Computed values

GGA-PBEsol gives hexagonal scandium nickel telluride (Sc<sub>6</sub>NiTe<sub>2</sub>) in P-62m (-2.4% uniaxial strain along [11-20], other dimensions held) a mean nearest-neighbor separation of 2.773 Å, a minimum distance from Ni to its nearest neighbors of 2.566 Å and a longest Ni–X distance (X = first-shell neighbor) of 2.634 Å.
GGA-PBE predicts that rhombohedral magnesium zinc oxide (Mg<sub>3</sub>ZnO<sub>4</sub>) in R-3m (-3% biaxial strain in the (0001) plane, other dimensions held) has a mean nearest-neighbor separation of 2.083 Å, a minimum distance from O to its nearest neighbors of 2.070 Å and a longest O–X distance (X = first-shell neighbor) of 2.129 Å.
GGA-PBEsol predicts that CrCdSTe in P3m1 (+1% uniaxial strain along [1-100], other dimensions held) has a mean nearest-neighbor separation of 2.640 Å, a minimum distance from Te to its nearest neighbors of 2.732 Å and a longest Te–X distance (X = first-shell neighbor) of 3.075 Å.
GGA-PBE predicts that rhombohedral indium gallium cadmium oxide (InGaCdO<sub>4</sub>) in R3m (on the lattice of InGaZnO4) has a mean nearest-neighbor separation of 1.995 Å and an average Cd-site bond length (4 nearest neighbors) of 2.118 Å.
GGA-PBEsol predicts that rutile SnO2 in P42/mnm (-3% uniaxial strain along [001], other dimensions held) has a mean nearest-neighbor separation of 2.043 Å, a minimum distance from Sn to its nearest neighbors of 2.043 Å and a longest Sn–X distance (X = first-shell neighbor) of 2.057 Å.
r²SCAN gives trigonal HfSiC<sub>2</sub> in P3m1 (on the lattice of GeSiC2) a mean nearest-neighbor separation of 1.829 Å and a mean first-shell distance at the Hf site of 2.135 Å.
LDA gives trigonal tantalum tungsten chromium phosphide (TaWCrP<sub>3</sub>) in P3m1 (on the lattice of TaWMoP3) a mean nearest-neighbor separation of 2.428 Å and an average Cr-site bond length (6 nearest neighbors) of 2.357 Å.
GGA-PBE predicts that HfPdSi in Pnma (+2.25% shear strain between [001] and [010]) has a mean nearest-neighbor separation of 2.560 Å, a minimum distance from Hf to its nearest neighbors of 2.731 Å and a longest Hf–X distance (X = first-shell neighbor) of 3.468 Å.
r²SCAN gives orthorhombic MoNbGe<sub>2</sub>Si<sub>2</sub> in F222 (-2.25% uniaxial strain along [100], other dimensions held) a mean nearest-neighbor separation of 2.545 Å, a minimum distance from Si to its nearest neighbors of 2.521 Å and a longest Si–X distance (X = first-shell neighbor) of 3.279 Å.
GGA-PBEsol gives orthorhombic gadolinium lanthanum ruthenium silicide (GdLaRu<sub>4</sub>Si<sub>4</sub>) in Cmmm (+1% biaxial strain in the (010) plane, other dimensions held) a mean nearest-neighbor separation of 2.545 Å, a minimum distance from Ru to its nearest neighbors of 2.376 Å and a longest Ru–X distance (X = first-shell neighbor) of 2.386 Å.
GGA-PBE predicts that an ultrathin sheet of manganese bismuth scandium telluride (MnBiScTe<sub>4</sub>) has a mean nearest-neighbor separation of 2.934 Å, a vertical distance between the top and bottom atoms of 10.60 Å, an a of 4.239 Å and an average Sc-site bond length (6 nearest neighbors) of 2.986 Å.
GGA-PBE gives an ultrathin sheet of tantalum sulfide (TaS<sub>2</sub>) (+2% biaxial strain in its plane) a mean nearest-neighbor separation of 2.495 Å, a vertical distance between the top and bottom atoms of 3.009 Å, a minimum distance from Ta to its nearest neighbors of 2.495 Å and a longest Ta–X distance (X = first-shell neighbor) of 2.495 Å.
GGA-PBEsol predicts that trigonal PdNiCu<sub>2</sub>Sn<sub>4</sub> intermetallic in P-3m1 (on the lattice of PdNiAu2Sn4) has a mean nearest-neighbor separation of 2.684 Å and an average Cu-site bond length (8 nearest neighbors) of 2.753 Å.
GGA-PBEsol predicts that an ultrathin sheet of hafnium zirconium tantalum selenide (Hf<sub>2</sub>ZrTaSe<sub>8</sub>) (+1% uniaxial strain in its plane, at right angles to a shortest lattice vector, other dimensions held) has a mean nearest-neighbor separation of 2.624 Å, a vertical distance between the top and bottom atoms of 3.220 Å, a minimum distance from Ta to its nearest neighbors of 2.593 Å and a longest Ta–X distance (X = first-shell neighbor) of 2.602 Å.
GGA-PBEsol predicts that tetragonal Cd<sub>5</sub>Se<sub>2</sub>Te<sub>3</sub> in I-4m2 (+2.4% shear strain between [110] and [001]) has a mean nearest-neighbor separation of 2.713 Å, a minimum distance from Te to its nearest neighbors of 2.785 Å and a longest Te–X distance (X = first-shell neighbor) of 2.798 Å.
GGA-PBE predicts that t-ZrO<sub>2</sub> (remark: doubtful) has a mean nearest-neighbor separation of 2.072 Å and an average Zr-site bond length (4 nearest neighbors) of 2.072 Å.
GGA-PBE predicts that MnCoNi4Al4 in P4mm (+3% biaxial strain in the (001) plane, other dimensions held) has a mean nearest-neighbor separation of 2.541 Å, a minimum distance from Mn to its nearest neighbors of 2.530 Å and a longest Mn–X distance (X = first-shell neighbor) of 2.985 Å.
GGA-PBE gives monoclinic Zr<sub>2</sub>HfCN<sub>2</sub> in C2 (+3.6% uniaxial strain along [010], other dimensions held) a mean nearest-neighbor separation of 2.294 Å, a minimum distance from N to its nearest neighbors of 2.276 Å and a longest N–X distance (X = first-shell neighbor) of 2.419 Å.
GGA-PBEsol predicts that HfSiO4 in P-6m2 (-4.5% biaxial strain in the (0001) plane, other dimensions held) has a mean nearest-neighbor separation of 1.649 Å, a minimum distance from Hf to its nearest neighbors of 1.862 Å and a longest Hf–X distance (X = first-shell neighbor) of 1.885 Å.
GGA-PBEsol predicts that hexagonal Hf<sub>3</sub>Nb<sub>2</sub>Al<sub>3</sub> intermetallic in P6<sub>3</sub>/mcm (on the lattice of Ti3Nb2Al3) has a mean nearest-neighbor separation of 2.683 Å and an average Hf-site bond length (15 nearest neighbors) of 3.090 Å.
r²SCAN predicts that Ti4NbN5 in C2/m (+2% biaxial strain in the (010) plane, other dimensions held) has a mean nearest-neighbor separation of 2.139 Å, a minimum distance from Ti to its nearest neighbors of 2.120 Å and a longest Ti–X distance (X = first-shell neighbor) of 2.186 Å.
GGA-PBEsol predicts that an ultrathin sheet of BiAsSe<sub>2</sub>Te has a mean nearest-neighbor separation of 2.819 Å, a vertical distance between the top and bottom atoms of 6.799 Å, an a of 4.010 Å and an average Bi-site bond length (6 nearest neighbors) of 2.934 Å.
GGA-PBEsol gives tetragonal niobium phosphide (NbP) in I4<sub>1</sub>md (-3% biaxial strain in the (001) plane, other dimensions held) a mean nearest-neighbor separation of 2.466 Å, a minimum distance from P to its nearest neighbors of 2.466 Å and a longest P–X distance (X = first-shell neighbor) of 2.471 Å.
GGA-PBEsol predicts that trigonal Sn<sub>3</sub>S<sub>2</sub>Se in P-3m1 (on the lattice of Pb3S2Se) has a mean nearest-neighbor separation of 2.967 Å and an average Sn-site bond length (6 nearest neighbors) of 2.980 Å.
As measured, HfO2 (Fm-3m) has a = 5.11 Å (cubic). GGA-PBE gives fluorite HfO<sub>2</sub> (remark: doubtful) a mean nearest-neighbor separation of 2.206 Å, an a of 5.096 Å and an average Hf-site bond length (8 nearest neighbors) of 2.206 Å.
GGA-PBEsol predicts that orthorhombic TiTa intermetallic in Cmmm (+3% uniaxial strain along [100], other dimensions held) has a mean nearest-neighbor separation of 2.834 Å, a minimum distance from Ta to its nearest neighbors of 2.834 Å and a longest Ta–X distance (X = first-shell neighbor) of 2.834 Å.
GGA-PBEsol predicts that Ti3ZrO8 in P-4m2 (on the lattice of Hf3ZrO8) has a mean nearest-neighbor separation of 1.973 Å and an average Ti-site bond length (4 nearest neighbors) of 1.958 Å.
GGA-PBEsol gives an ultrathin sheet of molybdenum selenide (MoSe<sub>2</sub>) a mean nearest-neighbor separation of 2.514 Å, a vertical distance between the top and bottom atoms of 3.327 Å, an a of 3.265 Å and an average Se-site bond length (3 nearest neighbors) of 2.514 Å.
GGA-PBE gives a sheet of Sn2TeSSe2 (+0.75% biaxial strain in its plane) a mean nearest-neighbor separation of 2.730 Å, a vertical distance between the top and bottom atoms of 3.483 Å, a minimum distance from Se to its nearest neighbors of 2.738 Å and a longest Se–X distance (X = first-shell neighbor) of 2.779 Å.
GGA-PBE predicts that an ultrathin sheet of Bi<sub>2</sub>SeTe<sub>2</sub> (+1% uniaxial strain in its plane, at right angles to a shortest lattice vector) has a mean nearest-neighbor separation of 3.046 Å, a vertical distance between the top and bottom atoms of 7.409 Å, a minimum distance from Bi to its nearest neighbors of 2.904 Å, a longest Bi–X distance (X = first-shell neighbor) of 3.283 Å and an in-plane strain perpendicular to the loading direction of -0.275 %.
GGA-PBE predicts that tetragonal barium titanium tantalum oxide (Ba<sub>2</sub>TiTaO<sub>6</sub>) in P4/mmm (+2.25% shear strain between [100] and [001]) has a mean nearest-neighbor separation of 2.178 Å, a minimum distance from Ta to its nearest neighbors of 2.015 Å and a longest Ta–X distance (X = first-shell neighbor) of 2.037 Å.
GGA-PBEsol predicts that tetragonal barium iron phosphide (BaFe<sub>2</sub>P<sub>2</sub>) in I4/mmm (-3% biaxial strain in the (100) plane, other dimensions held) has a mean nearest-neighbor separation of 2.368 Å, a minimum distance from Fe to its nearest neighbors of 2.156 Å and a longest Fe–X distance (X = first-shell neighbor) of 2.180 Å.